Computed values

Formula	Symmetry	System	Functional	Result
Co4 Ge4 Nb3 Ta1	P4̄3m	-	DFT (LDA)	G_H 111.3 GPa; Young's modulus (Voigt–Reuss–Hill average) 284.3 GPa; maximum zone-centre vibrational frequency of the computational cell 319.4 cm⁻¹; enthalpy of mixing ΔH_mix from the F4̄3m end members NbCoGe and TaCoGe -0.301 meV per atom; VRH Poisson's ratio 0.277; longitudinal acoustic velocity (polycrystalline average) 6.217 km/s
Al1 Ba2 Ge1	R3m	-	DFT-PBEsol	mass density 4.194 g/cm³; average nearest-neighbor distance 2.937 Å; length of lattice vector a 4.329 Å; cell length c 27.39 Å; mean bond length between the Ge site and its 3 nearest neighbours 2.556 Å
Al2 Se1 Si1	I4̄2d	-	PET-OMAD-S (machine-learned potential)	B_0 62 GPa
Hf2 S3 Te3 V1	P3m1	-	EV93	density of states within about 0.2 eV of the Fermi energy 0.440 states/eV per atom; spin polarization near E_F 51.22 %; largest atomic spin magnetic moment 1.596 μ_B
Ca2 Sn1 Te3	Immm	uniaxially strained by -1% along [010]	DFT-PBEsol	elastic strain energy 1.082 meV per atom; uniaxial normal stress (compression negative) -1.125 GPa
Al3 N4 Sc1	Pm	-	AM05	direction-averaged optical dielectric constant 5.251; n_∞ (orientational average) 2.292
Ag2 K1 Sb1	Fm3̄m	-	DFT-PBEsol	formation energy per atom 0.04 eV per atom
Mg3 Pd1 Si2 Y3	P6̄2m	-	SCAN	density of states within about 0.2 eV of the Fermi energy 0.350 states/eV per atom
Ag2 Mg1 Se4 Ti1	I4̄	-	HISS	average volume per atom 26.1 Å³ per atom
Cd1 Pb2 S3	P3̄m1	-	DFT-HSE06	calculated minimum vertical band gap 1.341 eV
Ga1 Sb1 Se4	P4̄2c	-	HSE06+D3	average volume per atom 32.4 Å³ per atom
Cu3 Ni2	C2/m	-	DFT-PBEsol	B_0 194 GPa
Ag2 Ge1 Hg1 S3 Se1	Cm	-	PET-OMat-S+D3(BJ) (machine-learned potential)	B_0 46 GPa
Al2PBi	I-42d	-1.5% uniaxial strain along [001]	DFT-r2SCAN	average volume per atom 25.4 Å³ per atom
Mg2SeTe	P3m1	at 3 GPa	DFT-HSE06	average volume per atom 28.0 Å³ per atom
Pb1 S1 Se1 Sn1	R3̄m	-2% biaxial strain parallel to (0001)	DFT-HSE06	elastic strain energy 6.213 meV per atom; average in-plane stress (tensile positive) -1.826 GPa